| crystal | space group | system | theory | result |
|---|---|---|---|---|
| monoclinic PdCu2Ga2 | C2/m | - | DFT-r2SCAN | reflectance (450 nm) 53 %; reflectance (550 nm) 62 %; reflectance (633 nm) 66 %; reflectance (650 nm) 66 % |
| FrK3Se2 | Pmc21 | - | r2SCAN+rVV10 | volume 36.2 Å³ per atom |
| MgZr2Ti | P4/mmm | - | DFT-r2SCAN | resistivity times mean free path along worst axis 21.7 ×10⁻¹⁶ Ω m² |
| orthorhombic LiCu5F12 | Cmmm | - | DFT-r2SCAN | computed whole band gap of the insulating spin 5.15 eV |
| C13H16Ru | P-1 | - | DFT-HSE06 | computed least direct gap 4.26 eV; computed band gap with spin-orbit coupling 4.18 eV |
| trigonal silver hexafluorotantalate (AgTaF6) | P-31c | - | DFT-HSE06 | computed least direct gap 5.44 eV; computed band gap with spin-orbit coupling 5.25 eV; computed least direct gap with spin-orbit coupling 5.25 eV |
| hexagonal SrCuSb | P-6m2 | - | r2SCAN+rVV10 | width of hyperbolic range 0.11 eV; mean interband ε2 from 800 to 2500 nm 0.31 |
| tetragonal BaZnInSn2 | I-4m2 | Sn-119 Mossbauer data | DFT-r2SCAN | isomer shift against CaSnO3 or SnO2 (Sn) 1.98 mm/s; quadrupole splitting (Sn) 0.62 mm/s; field gradient Vzz (Sn) 6.49 ×10²¹ V/m²; field gradient's asymmetry (Sn) 0.99 |
| cubic ScMgFe4 | F-43m | - | DFT-r2SCAN | electrons per atom (filled shells, Sc 3d) 2.1; band centre from the Fermi level (filled shells, Sc 3d) -1.79 eV; electrons per atom (filled shells, Fe 3d) 6.8; band centre from the Fermi level (filled shells, Fe 3d) -2.40 eV |
| orthorhombic Y2RhIn3 | Pmm2 | - | DFT-r2SCAN | wavelength (dip in reflectance) 420 nm; reflectance (dip in reflectance) 46 % |
| Y3TeBr7 | Cm | - | r2SCAN+rVV10 | field gradient Vzz (Te) 2.10 ×10²¹ V/m²; field gradient's asymmetry (Te) 0.43 |
| cubic MoMnFe4 | F-43m | - | DFT-r2SCAN | nearest neighbours (Fe–Fe) 2.38 Å; nearest neighbours (Mn–Fe) 2.80 Å; nearest neighbours (Mo–Fe) 2.80 Å |